Calculated properties

compound & system & functional & remark & result \\
\hline
one Ru_Si substitutional defect at 5.4 Å depth under the C49-TiSi2(021) surface with Si termination & a < c < b setting & RPBE on rescaled rev-vdW-DF2 geometries & the same calculation in rev-vdW-DF2 missed its lab check on pure metals; the real surface would probably be partly covered by its own adatoms & substitutional energy of Ru at the Si site (μ_Ru and μ_Si from the pure solids) 1.10 eV \\
Ru-site Ga in amorphous Ru70Ta30 & site average & RPBE on r2SCAN geometries & not checked against measurements; a learned potential made the glass & ΔE_sub, reference: bulk Ga, bulk Ru -0.34 eV \\